additional boron atom in the amorphous Ru₈₀P₂₀ matrix, initially placed in the largest voids and relaxed, averaged over sites / PBEsol on r²SCAN geometries (remark: not checked against measurements; a learned potential made the glass; some hops end in hardly any well) / E_sol at the saddle point of the easiest hop, referenced to bulk B: 0.43 eV
additional titanium atom in the amorphous Ta₄N₅ matrix, initially placed in the largest voids and relaxed, averaged over sites / RPBE on r²SCAN geometries (remark: the same calculation in r2SCAN missed its lab check; a learned potential made the glass; some hops end in hardly any well; an estimate, as the glass settled further at some sites; single hops understate the barrier to diffusion) / E_sol at the saddle point of the easiest hop, referenced to bulk Ti: 0.35 eV
additional lithium atom in the amorphous Ti₃₇Al₂₇C₃₆ matrix, initially placed in the largest voids and relaxed, averaged over sites / RPBE on r²SCAN geometries (remark: the same calculation in r2SCAN missed its lab check; a learned potential made the glass; an estimate, as the glass settled further at some sites; single hops understate the barrier to diffusion) / E_sol at the saddle point of the easiest hop, referenced to bulk Li: 1.16 eV
an extra K atom in amorphous Ta4N5, relaxed from the largest voids, mean over sites / RPBE on r²SCAN geometries (remark: the same calculation in r2SCAN missed its lab check; a learned potential made the glass; an estimate, as the glass settled further at some sites; single hops understate the barrier to diffusion) / E_sol at the saddle point of the easiest hop, referenced to bulk K: 4.90 eV
additional indium atom in the amorphous Ru₈₀P₂₀ matrix, initially placed in the largest voids and relaxed, averaged over sites / PBEsol on r²SCAN geometries (remark: not checked against measurements; a learned potential made the glass; other atoms move most in some hops) / E_sol at the saddle point of the easiest hop, referenced to bulk In: 2.86 eV
an extra Y atom in amorphous Cu50Zr50, relaxed from the largest voids, mean over sites / DFT-r2SCAN (remark: not checked against measurements; a learned potential made the glass; some hops end in hardly any well) / E_sol at the saddle point of the easiest hop, referenced to bulk Y: 2.53 eV
additional copper atom in the amorphous NbN matrix, initially placed in the largest voids and relaxed, averaged over sites / DFT-r2SCAN (remark: this method missed its lab check; a learned potential made the glass; an estimate, as the glass settled further at some sites; the glass settled further at some sites; single hops understate the barrier to diffusion) / E_sol at the saddle point of the easiest hop, referenced to bulk Cu: 2.86 eV
additional nickel atom in the amorphous Ni₅₅W₄₅ matrix, initially placed in the largest voids and relaxed, averaged over sites / RPBE on r²SCAN geometries (remark: not checked against measurements; a learned potential made the glass; a lower path may be missing) / E_sol at the saddle point of the easiest hop, referenced to bulk Ni: 1.71 eV